Calculated properties

- amorphous InGaZnO4 with a low mass density of 4.75 g cm⁻³, O atom (neighbours Ga at 1.84 Å (which has 4 O), Ga at 1.90 Å (4 O), In at 2.11 Å (4 O); 2.3 Å from the defect) at an O vacancy (charge +2; the missing O was bonded to 1 In and 2 Ga; nearest metals In at 2.5 Å, Ga at 2.6 Å, Ga at 2.8 Å, Zn at 3.3 Å and Zn at 3.3 Å): r2SCAN with half a core hole (remark: such values missed their lab check; a learned potential made the glass) O K-edge XAS onset shift vs. the same atom in the defect-free structure -0.37 eV, O K-edge XAS spectral centroid relative to that of the same atom in the absence of the defect -0.17 eV